[r²SCAN+rVV10] hydroxylated α-Al2O3(0001), with 15.3 bridging OH per nm², band of the bend of OH bonded to two Al (the highest in wavenumber of 4 such; one mode per cell) at the reacting site before the step O-H* + SiMe3Cl → O-SiMe3* + HCl, 1.4 nm² cell (remark: such values missed their lab check in r2SCAN+rVV10): harmonic frequency ω = 968 cm-1, ω_harm (D in place of H) = 726 cm-1
[DFT (PBEsol)] (0001) face of beta-Si3N4 carrying 6.0 NH2 sites and 6.0 NH sites per nm², band of the rock of CH3 bonded to N (mixed with the antisymmetric N-C stretch of CH3 bonded to N; the 2nd highest in wavenumber of 3 such; 10 modes per cell) at the reacting site after the step N-H* + Hf(NMe2)4 → N-Hf(NMe2)3* + HNMe2, 1.5 nm² cell (remark: such values missed their lab check in r2SCAN+rVV10; the product may have lower forms): harmonic vibrational frequency (intensity-weighted average) = 1088 cm-1
[DFT (PBEsol)] H-passivated Si(100)-2×1 surface made up of H–Si–Si–H dimers, band of the Si-H stretch of SiH bonded to three Si (2 modes per cell) at the reacting site before the step Si-H* + HfCp(NMe2)3 → Si-Hf(C5H5)(NMe2)2* + HNMe2, 1.2 nm² cell: harmonic vibrational frequency (intensity-weighted average) = 2095 cm-1
[r²SCAN+rVV10] hydroxylated monoclinic HfO2(-111), with 2.3 terminal OH and 2.3 bridging OH per nm², band of the antisymmetric Hf-O stretch of OH bonded to two Hf (mixed with the skeletal bend at Hf bonded to seven O; one mode per cell) at the reacting site after the step O-H* + HfI4 → O-HfI3* + HI, 1.3 nm² cell (remark: such values missed their lab check in r2SCAN+rVV10; the product may have lower forms; less sure, as it couples to atoms that were held): harmonic frequency ω = 467 cm-1
[ωB97X-D3(BJ)] gaseous HfOI2⁺, doublet, cation of: diiodooxohafnium: harm. freq. (mode 1/6, ascending) = 93 cm-1, harm. freq. (mode 2/6, ascending) = 122 cm-1, harm. freq. (mode 3/6, ascending) = 138 cm-1, harm. freq. (mode 4/6, ascending) = 177 cm-1, harm. freq. (mode 5/6, ascending) = 218 cm-1, harm. freq. (mode 6/6, ascending) = 1019 cm-1
[HSE06 at r²SCAN's lattice] ZnGaInO4 (P2/m), complex formed by a Li-on-Zn substitution and a Si-on-Ga substitution, Ga and Zn ordered in rows, charge 0, C1 symmetry, local vibrational mode: the 3rd highest of 4, mostly of atoms other than the defect's Si (remark: its lab check passed, but had no case like this): harmonic frequency ω = 813 cm-1
[r²SCAN+rVV10] OH-terminated 4H-SiC(0001) (one OH per surface Si atom), band of the antisymmetric Si-O stretch of O bonded to two Si (one mode per cell) at the reacting site after the step O-H* + SiMe3(NMe2) → O-SiMe3* + HNMe2, 1.0 nm² cell (remark: an idealized termination; the product may have lower forms): harmonic frequency ω = 1053 cm-1, ω_harm (D in place of H) = 1054 cm-1
[r²SCAN+rVV10] dried amorphous SiO2, with strained, exposed Si and 1.4 free OH per nm², gain peak (mostly the antisymmetric C-H stretch of CH3 bonded to Si) in the infrared difference spectrum (after less before, reacting groups only, field normal to the surface, 20 cm-1 line width) of the step O-H* + SiMe3(NMe2) → O-SiMe3* + HNMe2, 1.5 nm² cell (remark: such values missed their lab check in r2SCAN+rVV10; one small patch, and a learned potential made the glass; the product may have lower forms): harmonic frequency ω = 3101 cm-1
[PBEsol at r²SCAN's lattice] ZnO, complex formed by a Li-on-Zn substitution and a N-on-O substitution, charge -1, C3v symmetry, local vibrational mode: the highest of 4, 2-fold degenerate (remark: its lab check passed, but had no case like this): harmonic frequency ω = 617 cm-1
[DFT (r2SCAN)] Ge, complex formed by H at an interstitial site and H at an interstitial site, at the measured lattice, charge 0, Cs symmetry, local vibrational mode: the 4th highest of 4, mainly a rattling of the whole H2 molecule (remark: the cell may be too small): harmonic frequency ω = 658 cm-1, harmonic vibrational frequency of the doubly deuterated defect (both H → D) = 469 cm-1
[DFT (r2SCAN)] MgO, complex formed by a N-on-O substitution and a Na-on-Mg substitution, charge +3, C1 symmetry, local vibrational mode: the highest of 3 (remark: its lab check passed, but had no case like this): harmonic frequency ω = 988 cm-1, harmonic frequency ω with nitrogen-15 substituted for the defect's nitrogen-14 atom = 969 cm-1
[ωB97X-D3(BJ)] gaseous GaF2Cl⁺, doublet, cation of: chlorodifluorogallium: harm. freq. (mode 1/6, ascending) = 81 cm-1, harm. freq. (mode 2/6, ascending) = 165 cm-1, harm. freq. (mode 3/6, ascending) = 165 cm-1, harm. freq. (mode 4/6, ascending) = 262 cm-1, harm. freq. (mode 5/6, ascending) = 718 cm-1, harm. freq. (mode 6/6, ascending) = 870 cm-1
[rev-vdW-DF2] (10-10) surface of AlN with one NH2 group bonded to each outermost aluminum and one hydrogen atom to each outermost nitrogen, band of the Al-N stretch of NH2 bonded to Al (mixed with the rock of NH2 bonded to Al; motion of the slab's own bonds; the higher in wavenumber of 2 such; one mode per cell) at the reacting site before the step N-H* + Hf(NMe2)4 → N-Hf(NMe2)3* + HNMe2, 0.9 nm² cell: harmonic frequency ω = 745 cm-1